Calculated properties

Sr3RhAg [P21/c] by DFT (r2SCAN) → Bader volume averaged over Sr sites 25.3 Å^3, Bader volume averaged over Rh sites 43.5 Å^3, Bader volume averaged over Ag sites 46.9 Å^3